First-principles data

## OH-terminated α-cristobalite SiO2(101) (single silanols, 4.9 OH/nm²), reaction O-[C3H9Si]* + HfCl4 → O-HfCl3* + [C3H9Si]Cl at a full inhibitor layer of (dimethylamino)trimethylsilane (bound by SiMe3(NMe2) + H* → SiC3H9* + C2H7N; 2.5 per nm²), simulation cell cross-section 1.63 nm²
HSE06-D3(BJ)//r2SCAN+rVV10 results
remark: not checked against measurements
transition-state level, with the zero of energy at the separated reactants: 1.12 eV
reaction energy including product desorption, relative to the separated reactants: -0.33 eV

## bare TiN(100), reaction Ru(tmm)(CO)3 → Ru(tmm)(CO)2* + CO* (Ru(tmm)(CO)3 = tricarbonyl(trimethylenemethane)ruthenium) at a full inhibitor layer of 1,3-dimethylimidazol-2-ylidene (bound by IMe → C5H7N2* + ½ H2; 3.4 per nm²), less one molecule per cell,, 1.78 nm² cell
r2SCAN+rVV10 results
remark: an unconfirmed saddle; its electronic state is in doubt
r‡(Ru–C) for the reacting atoms: 3.48 Å
r‡(C–Ti) for the reacting atoms: 2.84 Å

## hydroxylated monoclinic HfO2(-111) surface with 2.3 terminal and 2.3 bridging OH groups per nm², reaction [C6H6N]* + Ru(EtCp)2 → EtCp* + [C6H6N]Ru(EtCp) (Ru(EtCp)2 = bis(ethylcyclopentadienyl)ruthenium) at a full inhibitor layer of aniline (bound by aniline + OH* → C6H6N* + H2O; 4.6 per nm²), less one molecule per cell,, simulation cell cross-section 1.31 nm²
ωB97M-V//r2SCAN+rVV10 results
remark: not checked against measurements; from a constrained structure, not a true saddle
transition-state level, with the zero of energy at the separated reactants: 5.62 eV
activation barrier from the adsorbed state: 6.57 eV

## clean W(110) surface, reaction [C4H9S]* + MoCl5 → Cl* + [C4H9S]MoCl4 at a full inhibitor layer of butanethiol (bound by BuSH → C4H9S* + ½ H2; 6.1 per nm²), less one molecule per cell,, simulation cell cross-section 1.48 nm²
optB88-vdW//r2SCAN+rVV10 results
remark: not checked against measurements; the reference layer relaxed to a lower form
reaction energy including product desorption, relative to the separated reactants: 0.08 eV

## amorphous Ta2O5 with 4.7 OH per nm², carrying the product of O-H* + Mo(PhEt)2 → O-Mo(PhEt)(PhEt·H)*, reaction Mo(PhEt)(PhEt·H)* + H2 → MoH(PhEt)* + PhEt·H2, 1.27 nm² cell
HSE06-D3(BJ)//r2SCAN+rVV10 results
remark: not checked against measurements; one patch of a glass that a learned potential made; the precursor's own reaction is doubtful; the reference surface isn't in its lowest form; the slab has a lower form; the surface rearranged as it relaxed
reaction energy with the products still adsorbed, referenced to the separated reactants: 0.06 eV
reaction energy including product desorption, relative to the separated reactants: 0.20 eV
desorption energy E_des of the gas-phase product: 0.15 eV

## hydroxylated rutile SnO2(110) surface, terminal OH density 4.7 nm⁻² and bridging OH density 4.7 nm⁻², reaction O-H* + MoF6 → O-MoF5* + HF, simulation cell cross-section 1.29 nm²
optB88-vdW//r2SCAN+rVV10 results
remark: not checked against measurements; sensitive to the slab's thickness
reaction energy from the separated reactants to the separated products, with the surface annealed: -0.38 eV

## OH-terminated amorphous Al2O3 (7.2 OH nm⁻²), reaction [C2H5O]* + Mo(NtBu)2(NMe2)2 → NMe2* + [C2H5O]Mo(NtBu)2(NMe2) (Mo(NtBu)2(NMe2)2 = bis(tert-butylimido)bis(dimethylamido)molybdenum) at a full inhibitor layer of ethanol (bound by EtOH + OH* → C2H5O* + H2O; 5.4 per nm²), less one molecule per cell,, 1.11 nm² slab cell, gas phase at 10 Pa
transition-state theory on HSE06-D3(BJ)//r2SCAN+rVV10 results
remark: not checked against measurements; crowded by its periodic images; from a constrained structure, not a true saddle; in the adsorbed product the ligand only bridges to the surface; one patch of a glass that a learned potential made; the constraint may raise the top; the slab has a lower form; with estimated vibrations
log10 of the net rate per site in s⁻¹ at 150 °C, for this reaction in the absence of competing ones: -17.7
log10 of the net rate per site in s⁻¹ at 250 °C, for this reaction in the absence of competing ones: -15.4
log10 of the net rate per site in s⁻¹ at 350 °C, for this reaction in the absence of competing ones: -13.8

## bare CoSi2(111), ending in a Si-Co-Si trilayer, tetrakis(dimethylamido)hafnium adsorbed on a full inhibitor layer of (dimethylamino)trimethylsilane (bound by SiMe3(NMe2) → SiC5H14N* + H*; 2.7 per nm²), less one molecule per cell,, 1.10 nm² cell
rev-vdW-DF2//r2SCAN+rVV10 results
remark: not checked against measurements
adsorption energy for molecular (undissociated) adsorption, negative if favourable: -1.09 eV

## clean Ru(0001) surface, reaction [C4H10O3P]H* + Hf(NEtMe)4 → [C4H10O3P]Hf(NEtMe)3* + HNEtMe (Hf(NEtMe)4 = tetrakis(ethylmethylamido)hafnium) at a full inhibitor layer of butylphosphonic acid (bound by BuPO3H2 → PC4H10O3* + ½ H2; 5.7 per nm²), less one molecule per cell,, 1.57 nm² slab cell, gas phase at 10 Pa
transition-state theory on r2SCAN+rVV10 results
remark: not checked against measurements; a chelated product may be lower; a product has no bond to the surface, and might desorb; the reference layer relaxed to a lower form; the separated products may be too high; with estimated vibrations
log10 of the prefactor of desorption of the gaseous product in s⁻¹ at 250 °C: 20.3
base-10 logarithm of the product desorption rate constant in s⁻¹ at 250 °C: 10.5

## clean Cu(111) surface, HfCl4 adsorbed on a full inhibitor layer of benzoic acid (bound by PhCOOH → C7H5O2* + ½ H2; 5.4 per nm²), less one molecule per cell,, simulation cell cross-section 1.48 nm²
rev-vdW-DF2//r2SCAN+rVV10 results
remark: not checked against measurements
adsorption energy for molecular (undissociated) adsorption, negative if favourable: -0.31 eV

## clean Mo(110) surface, reaction Mo(CO)6 → Mo(CO)5* + CO* at a full inhibitor layer of bis(dimethylamino)dimethylsilane (bound by SiMe2(NMe2)2 → SiC6H17N2* + ½ H2; 2.0 per nm²), 1.54 nm² slab cell, gas phase at 10 Pa
transition-state theory on optB88-vdW//r2SCAN+rVV10 results
remark: not checked against measurements; from a constrained structure, not a true saddle; the inhibitors move aside, over an unknown barrier; the top may be a constrained point on the way into the layer; with estimated vibrations
log10 of the net rate per site in s⁻¹ at 150 °C, for this reaction in the absence of competing ones: -4.8
log10 of the net rate per site in s⁻¹ at 250 °C, for this reaction in the absence of competing ones: -4.5
log10 of the net rate per site in s⁻¹ at 350 °C, for this reaction in the absence of competing ones: -4.3

## clean Pt(111) surface, tetrakis(dimethylamido)hafnium adsorbed on a full inhibitor layer of pyridine (bound by pyridine → C5H4N* + ½ H2; 4.2 per nm²), less one molecule per cell,, 1.67 nm² slab cell, gas phase at 10 Pa
transition-state theory on optB88-vdW//r2SCAN+rVV10 results
remark: not checked against measurements; with estimated vibrations
log10 of the equilibrium fractional coverage by the intact molecule at 250 °C, ignoring reactions: -5.8